First-principles data

Compound & Space group & System & Functional & Remark & Result \\
\hline
SrFeGa4 & Pmma & Ge incorporated on the Ga sublattice (Ge_{Ga}) (4-fold site), 1 in every 16 substituted & HSE03 & doubtful: a label or description may not fit the structure that was computed & total magnetization of the cell 7.798 μ_B \\
RhPt2ZnO6 & Cmmm & Au substituting for Pt, 1 in 6 & BEEF-vdW & doubtful: the k-mesh, or the interpolation on it, may be too coarse & total magnetization of the cell 0.248 μ_B; highest spin moment of any atom 0.091 μ_B \\
Cs2HgSnTe4 & I-42m & Au substituting for Hg, 1 in 4 & rMS-RPBEl & - & total magnetization of the cell 0.997 μ_B; highest spin moment of any atom 0.171 μ_B \\
AlBN2 & P3m1 & Ge substituting for B, 1 in 9 & revTPSS & - & total magnetization of the cell 1 μ_B; highest spin moment of any atom 0.186 μ_B \\
RbKAlF5 & Pmmm & neutral vacant K site (Va_{K}), 32 atoms per supercell & LDA & - & total magnetization of the cell 1 μ_B; highest spin moment of any atom 0.069 μ_B \\
ScInO3 & R3 & Cd incorporated on the In sublattice (Cd_{In}) (site 1 of 2), 1 in every 8 substituted & PBEsol & - & total magnetization of the cell 1 μ_B; highest spin moment of any atom 0.125 μ_B \\
ordered GaP0.25As0.75 & P3m1 & neutral vacant As site (Va_{As}) (site 2 of 6), 48 atoms per supercell & PBEsol & doubtful & total magnetization of the cell 0.249 μ_B; highest spin moment of any atom 0.023 μ_B \\
LaNiBi & F-43m & neutral vacant Bi site (Va_{Bi}), 24 atoms per supercell & r2SCAN & doubtful & total magnetization of the cell 0.918 μ_B \\